Calculated properties

crystal  system  method  remark  C_Q(⁷¹Ga) [MHz]  η (EFG)
amorphous gallium-zinc oxide (1:1 Ga:Zn)  Ga atom (bonded to 4 O; 2.74 Å from the defect) at interstitial H (charge +1; as a hydroxyl; nearest metals Ga at 2.4 Å, Zn at 2.6 Å, Ga at 2.7 Å, Zn at 2.9 Å and Ga at 3.1 Å)  r2SCAN  such values missed their lab check; a learned potential made the glass  15.4  0.48